Compound & Space group & Method & Calculated bandgap energy [eV] \\
\hline
BaSe$_2$ (barium diselenide) & I4$_1$/amd & DFT-HSE06 & 1.5 \\
C$_{10}$H$_{14}$Cl$_2$CoN$_2$O$_2$ & P$\bar{1}$ & r²SCAN+rVV10 & 1.8 \\
Ba$_2$CuIrO$_6$ & I4/m & DFT-HSE06 & 1.8 \\
PbMnCr$_2$O$_8$ & C2/m & r²SCAN+U & 1.4 \\
Rb$_4$ScNp$_3$Te$_8$ & R$\bar{3}$m & r²SCAN+rVV10 & 0.8 \\
Ba$_2$SiTe$_4$ & P2$_1$/m & DFT-HSE06 & 1.8 \\
Hf$_3$CoIr$_2$ & Cmmm & DFT-r2SCAN & 0.0 \\
C$_{16}$H$_{16}$ & P$\bar{4}$n2 & DFT-HSE06 & 4.2 \\